## NaAgO (space group I4/mmm), started as I-4m2
DFT (PBEsol) results
density: 4.801 g/cm³
mean distance to the nearest neighbour: 2.141 Å
lattice constant a: 9.360 Å
lattice constant c: 4.638 Å
shortest distance from Ag to another atom: 2.044 Å
lab value: a = 9.52, c = 4.617 Å

## Mg$_{6}$ZnS$_{7}$ (space group R$\bar{3}$m, rhombohedral)
DFT (PBE) results
density: 2.923 g/cm³
mean distance to the nearest neighbour: 2.601 Å
lattice constant a: 3.685 Å
lattice constant c: 63.12 Å
mean distance from the S site to its 6 nearest neighbours: 2.605 Å

## ScTaGa$_{2}$ (space group Pmm2, orthorhombic)
DFT (PBEsol) results
density: 8.560 g/cm³
mean distance to the nearest neighbour: 2.809 Å
lattice constant a: 2.905 Å
lattice constant b: 4.564 Å
lattice constant c: 5.346 Å
mean distance from the Ta site to its 12 nearest neighbours: 2.904 Å

## Ga$_{5}$InN$_{6}$ (space group P$\bar{3}$m1, trigonal)
DFT-LDA results
density: 7.843 g/cm³
mean distance to the nearest neighbour: 2.116 Å
lattice constant a: 3.008 Å
lattice constant c: 14.79 Å
mean distance from the Ga site to its 6 nearest neighbours: 2.108 Å

## La$_{2}$IrCuSb$_{4}$ (space group P$\bar{4}$m2, tetragonal)
DFT (PBE) results
density: 8.290 g/cm³
mean distance to the nearest neighbour: 2.963 Å
lattice constant a: 4.502 Å
lattice constant c: 10.09 Å
mean distance from the Ir site to its 4 nearest neighbours: 2.668 Å

## α-quartz GeO$_{2}$ (space group P3$_{1}$21, trigonal)
DFT (PBE) results
density: 4.031 g/cm³
lattice constant a: 5.089 Å
lattice constant c: 5.766 Å
shortest distance from Ge to another atom: 1.766 Å
lab value: density 4.228 g/cm³ (α-quartz type, 298 K), a = 4.987, c = 5.652 Å (α-quartz type, 299 K)

## ZrCrN$_{2}$ (space group P$\bar{6}$m2, hexagonal)
DFT (PBE) results
density: 6.931 g/cm³
mean distance to the nearest neighbour: 2.130 Å
lattice constant a: 2.905 Å
lattice constant c: 5.611 Å
mean distance from the Cr site to its 6 nearest neighbours: 2.069 Å

## rocksalt InN (space group Fm$\bar{3}$m, cubic), (001) biaxial strain, ε = +0.75%
DFT (PBE) results
density: 8.131 g/cm³
mean distance to the nearest neighbour: 2.339 Å
shortest distance from N to its first shell of neighbours: 2.339 Å
longest distance from N to its first shell of neighbours: 2.372 Å
strain normal to the (001) plane: -0.661 %
lab value: unstrained InN (hexagonal, P63mc): density 6.88 g/cm³ (298 K)